Simulation summary

tetragonal niobium rhenium oxide (NbReO6) (space group P-421m) / r2SCAN+rVV10 / crystal density: 6.46 g cm⁻³ / energy relative to competing phases: -6 meV atom⁻¹ / cohesive energy: 6.20 eV atom⁻¹
rhombohedral NaLa12Sn2VO24 (space group R3) / r2SCAN / crystal density: 5.71 g cm⁻³ / energy relative to competing phases: 112 meV atom⁻¹ / cohesive energy: 6.42 eV atom⁻¹
monoclinic CdZnSnGeN4 (space group Pc) / r2SCAN+rVV10 / crystal density: 6.69 g cm⁻³ / cohesive energy: 3.87 eV atom⁻¹
orthorhombic BaSc8As4Se6 (space group Cmcm) / r2SCAN / crystal density: 4.96 g cm⁻³ / energy relative to competing phases: 17 meV atom⁻¹ / cohesive energy: 5.06 eV atom⁻¹ / density of states at the Fermi level: 0.19 per eV per atom
tetragonal copper cadmium oxide (Cu2Cd2O5) (space group P42/m) / r2SCAN / crystal density: 6.81 g cm⁻³ / energy relative to competing phases: 139 meV atom⁻¹ / cohesive energy: 3.50 eV atom⁻¹ / density of states at the Fermi level: 0.28 per eV per atom
orthorhombic cesium silver zirconium sulfide (CsAgZrS3) (space group Cmcm) / r2SCAN / crystal density: 4.62 g cm⁻³ / energy relative to competing phases: 37 meV atom⁻¹ / cohesive energy: 4.37 eV atom⁻¹
Mg35Se (space group Pm) / r2SCAN / crystal density: 1.90 g cm⁻³ / energy relative to competing phases: 61 meV atom⁻¹ / cohesive energy: 1.76 eV atom⁻¹ / density of states at the Fermi level: 0.36 per eV per atom
Co2Ge (space group Cmcm) / r2SCAN / crystal density: 9.01 g cm⁻³ / cohesive energy: 4.36 eV atom⁻¹ / density of states at the Fermi level: 0.574 per eV per atom [lab value: Co2Ge (hexagonal, P63/mmc): density 8.91 g/cm³ (theoretical)]
orthorhombic lithium tantalum vanadium oxide (Li3Ta2VO6) (space group Cmcm) / r2SCAN / crystal density: 8.09 g cm⁻³ / energy relative to competing phases: -6 meV atom⁻¹ / cohesive energy: 6.12 eV atom⁻¹
CaTaN2 (space group Pnma) / r2SCAN / crystal density: 8.09 g cm⁻³ / energy relative to competing phases: 61 meV atom⁻¹ / cohesive energy: 6.29 eV atom⁻¹ / density of states at the Fermi level: 0.26 per eV per atom
LiSc2Ti2N5 (space group P41) / r2SCAN / crystal density: 4.25 g cm⁻³ / energy relative to competing phases: 19 meV atom⁻¹ / cohesive energy: 6.12 eV atom⁻¹
α-calcium fluoride / r2SCAN+rVV10 / crystal density: 3.26 g cm⁻³ / energy relative to competing phases: -1358 meV atom⁻¹ / cohesive energy: 5.62 eV atom⁻¹ [lab value: density 3.179 g/cm³ (fluorite, at STP), cohesive energy 1548 kJ/mol]
SrLa3Cr2Ru2O12 (space group Pmc21) / r2SCAN / crystal density: 6.91 g cm⁻³ / energy relative to competing phases: 12 meV atom⁻¹ / cohesive energy: 6.07 eV atom⁻¹ / density of states at the Fermi level: 0.14 per eV per atom
cubic niobium carbide (Nb31C32) (space group Pm-3m) / PBEsol / crystal density: 7.73 g cm⁻³ / energy relative to competing phases: 72 meV atom⁻¹ / density of states at the Fermi level: 0.36 per eV per atom
hexagonal molybdenum iridium boride (Mo2Ir2B) (space group P63/mmc) / r2SCAN / crystal density: 14.69 g cm⁻³ / energy relative to competing phases: 349 meV atom⁻¹ / cohesive energy: 6.42 eV atom⁻¹ / density of states at the Fermi level: 0.66 per eV per atom
tetragonal magnesium mercury sulfide (MgHgS2) (space group I-42d) / r2SCAN+rVV10 / crystal density: 5.01 g cm⁻³ / energy relative to competing phases: 55 meV atom⁻¹ / cohesive energy: 3.09 eV atom⁻¹
orthorhombic yttrium silver selenide (Y2AgSe) (space group Cmcm) / r2SCAN / crystal density: 6.17 g cm⁻³ / energy relative to competing phases: -7 meV atom⁻¹ / cohesive energy: 4.59 eV atom⁻¹ / density of states at the Fermi level: 0.50 per eV per atom
tetragonal zirconium titanium telluride (Zr3TiTe2) (space group P4mm) / optB86b-vdW / crystal density: 6.85 g cm⁻³ / energy relative to competing phases: 94 meV atom⁻¹ / density of states at the Fermi level: 0.45 per eV per atom
monoclinic Sc-Ni compound Sc16Ni15 (space group Pm), NM calculation / r2SCAN / crystal density: 5.13 g cm⁻³ / cohesive energy: 4.75 eV atom⁻¹ / density of states at the Fermi level: 0.707 per eV per atom
rhombohedral Yb4Al2Sb2Se3 (space group R-3m) / r2SCAN / crystal density: 7.05 g cm⁻³ / cohesive energy: 4.00 eV atom⁻¹
monoclinic lead scandium hafnium nitride (Pb6Sc7Hf8N12) (space group C2/m) / r2SCAN / crystal density: 10.09 g cm⁻³ / energy relative to competing phases: 65 meV atom⁻¹ / cohesive energy: 6.17 eV atom⁻¹ / density of states at the Fermi level: 0.36 per eV per atom
trigonal Mn-Co compound MnCo2 (space group P-3m1) / r2SCAN / crystal density: 8.08 g cm⁻³ / energy relative to competing phases: 108 meV atom⁻¹ / cohesive energy: 4.27 eV atom⁻¹ / density of states at the Fermi level: 0.59 per eV per atom
tetragonal praseodymium ruthenium silicide (PrRu2Si2) (space group I4/mmm) / r2SCAN / crystal density: 7.57 g cm⁻³ / energy relative to competing phases: -176 meV atom⁻¹ / density of states at the Fermi level: 0.41 per eV per atom
cubic Li-Ni-Bi compound LiNiBi (space group F-43m) / r2SCAN+rVV10 / crystal density: 8.38 g cm⁻³ / energy relative to competing phases: 137 meV atom⁻¹ / cohesive energy: 3.17 eV atom⁻¹ / density of states at the Fermi level: 0.55 per eV per atom
Sm2Pt2In (space group P4/mbm) / r2SCAN / crystal density: 11.66 g cm⁻³ / energy relative to competing phases: 30 meV atom⁻¹ / density of states at the Fermi level: 0.59 per eV per atom
monoclinic cesium zinc selenide (Cs4ZnSe3) (space group P21/m) / r2SCAN+rVV10 / crystal density: 4.23 g cm⁻³ / energy relative to competing phases: 20 meV atom⁻¹ / cohesive energy: 2.87 eV atom⁻¹
orthorhombic MgCdZn2Te2Se2 (space group P21212) / r2SCAN / crystal density: 5.03 g cm⁻³ / energy relative to competing phases: 64 meV atom⁻¹ / cohesive energy: 2.71 eV atom⁻¹
Tl3TaO4 (space group P63) / r2SCAN / crystal density: 7.21 g cm⁻³ / energy relative to competing phases: 50 meV atom⁻¹ / cohesive energy: 4.96 eV atom⁻¹
hexagonal calcium magnesium platinum arsenide (Ca2Mg2PtAs3) (space group P63/mmc) / r2SCAN / crystal density: 5.07 g cm⁻³ / energy relative to competing phases: 30 meV atom⁻¹ / cohesive energy: 3.85 eV atom⁻¹ / density of states at the Fermi level: 0.26 per eV per atom
rhombohedral LuCoScSbI2 (space group R3m) / r2SCAN+rVV10 / crystal density: 6.57 g cm⁻³ / energy relative to competing phases: 79 meV atom⁻¹ / cohesive energy: 4.26 eV atom⁻¹
triclinic Al3CrVSiO12 (space group P-1) / r2SCAN / crystal density: 3.27 g cm⁻³ / energy relative to competing phases: 50 meV atom⁻¹ / cohesive energy: 5.92 eV atom⁻¹
AcRuO3 (space group Pnma) / r2SCAN / crystal density: 9.54 g cm⁻³ / energy relative to competing phases: 54 meV atom⁻¹ / cohesive energy: 6.04 eV atom⁻¹ / density of states at the Fermi level: 0.45 per eV per atom